Calculated properties

According to DFT (PBEsol), AlInAsSb (space group Pmm2, orthorhombic) (remark: without LO-TO splitting) has an ω_max(Γ) of 323 cm^-1.

At the MACE-MPA-0 (machine-learned potential) level, RuCo3Ni2 (space group Pmmm, orthorhombic) shows a formation enthalpy of 0.09 eV atom⁻¹.

At the DFT (PBE) level, CdGePBi (space group R3m, rhombohedral) (remark: doubtful) shows a DOS near EF (about ±0.2 eV) of 0.295 states/eV per atom.

At the rev-vdW-DF2 level, Cr2PBr2I (space group Pmm2, orthorhombic) shows an a-axis lattice constant of 3.658 angstrom, a b-axis length of 5.363 angstrom, a c lattice constant of 7.466 angstrom, a crystal density of 4.780 g/cm^3, a mean distance to the closest neighbouring atom of 2.492 angstrom and a shortest bond length from P to its first coordination sphere of 2.336 angstrom.

According to DFT (PBE), Ag4VO4 (space group I-4, tetragonal) (biaxial ε∥ = -0.5%, (100) plane) has an average volume per atom of 15.5 Å^3/atom.

According to DFT (PBE), CuAu-ordered Ga2PAs (space group P-4m2) (-1.6% biaxial strain in the (001) plane) has a me* of 0.06 m_e.

At the MACE-MPA-0 (machine-learned potential) level, In3Ga2AlP6 (space group Cm, monoclinic) shows a formation enthalpy of -0.34 eV atom⁻¹.

According to PET-OMat-S (machine-learned potential), Mg6As3Bi (space group R-3m, rhombohedral) has a bulk modulus B of 42 GPa.